Computed values

We ran r2SCAN+rVV10 on the band of the Mo-N stretch of N bonded to two C and Mo (3 modes per cell) at the reacting site after the step O-H* + Mo(NMe2)4 → O-Mo(NMe2)3* + HNMe2 on Q³ α-cristobalite SiO2(101) surface (4.9 SiOH nm⁻²) (cell covering 1.6 square nanometres) (remark: such values missed their lab check in r2SCAN+rVV10; the product may have lower forms; less sure, as it couples to atoms that were held) and found that its harmonic vibrational frequency of the band's lowest mode is 537 cm^-1, its harmonic wavenumber of the highest mode in the band is 585 cm^-1, its ν̃_harm (E ⊥ surface) is 558 cm^-1 and its ω_harm (E ∥ surface) is 547 cm^-1.

When the band of the antisymmetric C-H stretch of CH3 bonded to Si (6 modes per cell) at the reacting site after the step O-H* + SiMe3(NMe2) → O-SiMe3* + HNMe2 on InGaZnO4 (amorphous, surface OH: 6.9 nm⁻²) (cell covering 1.2 square nanometres) is calculated with r2SCAN+rVV10 (remark: such values missed their lab check in r2SCAN+rVV10; one small patch, and a learned potential made the glass; the product may have lower forms), the harmonic vibrational frequency of the band's lowest mode is 3061 cm^-1 and the harmonic wavenumber of the highest mode in the band is 3099 cm^-1.

When the band of the O-H stretch of weakly hydrogen-bonded OH bonded to two Al (the higher in wavenumber of 2 such; 2 modes per cell) at the reacting site after the step Ru(chd)(CO)3 → Ru(chd)(CO)2* + CO (chd = 1,3-cyclohexadiene) on hydroxylated α-Al2O3(0001), with 15.3 bridging OH per nm² (1.4 nm² cell) is calculated with r2SCAN+rVV10 (remark: such values missed their lab check in r2SCAN+rVV10; the product may have lower forms), the harmonic vibrational frequency of the band's lowest mode is 3858 cm^-1 and the harmonic wavenumber of the highest mode in the band is 3864 cm^-1.

When the band of the antisymmetric deformation of CH3 bonded to N (2 modes per cell) at the reacting site after the step NMe2* → MeN=CH2* + H* (earlier: NMe2 is adsorbed alone) on pristine Mo(110) slab (cell covering 1.1 square nanometres) is calculated with r2SCAN+rVV10 (remark: such values missed their lab check in r2SCAN+rVV10; the product may have lower forms), the harmonic vibrational frequency of the band's lowest mode is 1457 cm^-1 and the harmonic wavenumber of the highest mode in the band is 1472 cm^-1.

We ran r2SCAN+rVV10 on the band of the bend of OH bonded to two Hf (the 2nd highest in wavenumber of 4 such; 2 modes per cell) at the reacting site before the step O-H* + (O)2HfCl2* → (O)3HfCl* + HCl (earlier: HfCl4 binds at O-H and loses Cl as HCl, then the grafted group loses Cl as HCl to another O-H; one surface proton had also moved) on hydroxylated monoclinic HfO2(001), with 7.6 bridging OH per nm² (1.1 nm² cell) (remark: such values missed their lab check in r2SCAN+rVV10) and found that its harmonic vibrational frequency of the band's lowest mode is 773 cm^-1 and its harmonic wavenumber of the highest mode in the band is 789 cm^-1.

When the band of the Ge-S stretch of SH bonded to Ge (2 modes per cell) at the reacting site before the step S-H* + HfCl4 → S-HfCl3* + HCl on Ge(100)-(2×1), with one SH and one H on each dimer, and every SH on the same side of the row (1.3 nm² cell) is calculated with r2SCAN+rVV10, the harmonic vibrational frequency of the band's lowest mode is 358 cm^-1, the harmonic wavenumber of the highest mode in the band is 379 cm^-1, the ν̃_harm (E ⊥ surface) is 372 cm^-1 and the ω_harm (E ∥ surface) is 378 cm^-1.

We ran r2SCAN+rVV10 on the band of the bend of SiH bonded to three Si (6 modes per cell) at the reacting site before the step Si-H* + CoCp2 → Si-C5H5* + CoH(C5H5) on Si(100)-(2×1) with the dangling bond of each dimer atom saturated by H (cell covering 1.2 square nanometres) and found that its harmonic vibrational frequency of the band's lowest mode is 610 cm^-1 and its harmonic wavenumber of the highest mode in the band is 625 cm^-1.

When the band of the bend of CH bonded to two C and Co (mixed with the C-C stretch of CH bonded to two C and Co; the 3rd highest in wavenumber of 6 such; 2 modes per cell) at the reacting site after the step CoCp(CO)2 → Co(C5H5)(CO)* + CO* on pristine Ir(111) slab (cell covering 1.0 square nanometres) is calculated with r2SCAN+rVV10 (remark: such values missed their lab check in r2SCAN+rVV10; the product may have lower forms), the harmonic vibrational frequency of the band's lowest mode is 1064 cm^-1 and the harmonic wavenumber of the highest mode in the band is 1072 cm^-1.

We ran r2SCAN+rVV10 on the band of the bend of OH bonded to Ga (5 modes per cell) at the reacting site before the step O-H* + MoO2Cl2 → O-MoO2Cl* + HCl on (OH + H)/GaAs(110) at full coverage (one OH atop each surface Ga, one H atop each surface As) (cell covering 1.4 square nanometres) and found that its harmonic vibrational frequency of the band's lowest mode is 839 cm^-1 and its harmonic wavenumber of the highest mode in the band is 855 cm^-1.

When the band of the umbrella of CH3 bonded to In (2 modes per cell) at the reacting site after the step InMe3 → InMe2* + Me* on pristine Ru(0001) slab (cell covering 1.0 square nanometres) is calculated with r2SCAN+rVV10 (remark: such values missed their lab check in r2SCAN+rVV10; the product may have lower forms), the harmonic vibrational frequency of the band's lowest mode is 1123 cm^-1 and the harmonic wavenumber of the highest mode in the band is 1127 cm^-1.

When the band of the Si-O stretch of OH bonded to Si (mixed with the bend of OH bonded to Si; motion of the slab's own bonds; the higher in wavenumber of 2 such; 3 modes per cell) on Si0.5Ge0.5(100), dimers OH-terminated on Si and H-terminated on Ge, alternating sides along the row (cell covering 1.2 square nanometres) is calculated with r2SCAN+rVV10 (remark: one random arrangement of the alloy), the harmonic vibrational frequency of the band's lowest mode is 882 cm^-1 and the harmonic wavenumber of the highest mode in the band is 888 cm^-1.

When the band of the rock of NH2 bonded to Al (mixed with the Al-N stretch of NH2 bonded to Al; 4 modes per cell) at the reacting site after the step N-H* + N-Hf(NH2)3* → (N)2Hf(NH2)2* + NH3 (earlier: HfCl4 binds at N-H and loses Cl as HCl, then NH3 replaces the grafted group's Cl with NH2, releasing HCl (three times)) on (NH2 + H)/AlN(10-10) at full coverage (one NH2 atop each surface Al, one H atop each surface N) (cell covering 0.9 square nanometres) is calculated with r2SCAN+rVV10 (remark: the product may have lower forms), the harmonic vibrational frequency of the band's lowest mode is 706 cm^-1, the harmonic wavenumber of the highest mode in the band is 755 cm^-1, the ν̃_harm (E ⊥ surface) is 745 cm^-1 and the ω_harm (E ∥ surface) is 717 cm^-1.

We ran r2SCAN+rVV10 on the band of the antisymmetric deformation of CH3 bonded to Al (mixed with the antisymmetric deformation of CH3 bonded to Al and Rh; 3 modes per cell) at the reacting site after the step AlMe3 → AlMe2* + Me* on pristine Rh(111) slab (cell covering 1.0 square nanometres) (remark: such values missed their lab check in r2SCAN+rVV10; the product may have lower forms) and found that its harmonic vibrational frequency of the band's lowest mode is 1425 cm^-1 and its harmonic wavenumber of the highest mode in the band is 1442 cm^-1.

We ran r2SCAN+rVV10 on the band of the twist of NH2 bonded to Hf and Si (mixed with the wag of NH2 bonded to Hf and Si; 2 modes per cell) at the reacting site before the step N-H* + N-HfCl3* → (N)2HfCl2* + HCl (earlier: HfCl4 binds at N-H and loses Cl as HCl) on β-Si3N4(0001) with NH2 and NH coverages of 6.0 and 6.0 nm⁻² (cell covering 1.5 square nanometres) (remark: such values missed their lab check in r2SCAN+rVV10) and found that its harmonic vibrational frequency of the band's lowest mode is 963 cm^-1 and its harmonic wavenumber of the highest mode in the band is 978 cm^-1.

When the band of the bend of CH bonded to two C and Ru (mixed with the C-C stretch of CH bonded to two C and Ru; the highest in wavenumber of 6 such; 2 modes per cell) at the reacting site after the step RuCp2 → Ru(C5H5)* + C5H5* on pristine W(110) slab (cell covering 1.1 square nanometres) is calculated with r2SCAN+rVV10 (remark: such values missed their lab check in r2SCAN+rVV10; the product may have lower forms), the harmonic vibrational frequency of the band's lowest mode is 1443 cm^-1 and the harmonic wavenumber of the highest mode in the band is 1449 cm^-1.

When the band of the bend of NH bonded to three Ta (mixed with the symmetric Ta-N stretch of NH bonded to three Ta; the 2nd highest in wavenumber of 3 such; 10 modes per cell) on θ-TaN(0001), with a full layer of NH in the places of the next N (cell covering 0.9 square nanometres) is calculated with r2SCAN+rVV10 (remark: such values missed their lab check in r2SCAN+rVV10; an idealized termination), the harmonic vibrational frequency of the band's lowest mode is 717 cm^-1 and the harmonic wavenumber of the highest mode in the band is 729 cm^-1.